Calculated properties

compound	space group	system	functional	strain energy [meV per atom]	uniaxial stress (+ tensile, − compressive) [GPa]
Zr2FeIr2CoAl2	P-4m2	+1.5% uniaxial strain along [001]	PET-OMat-S (machine-learned potential)	1.735	2.407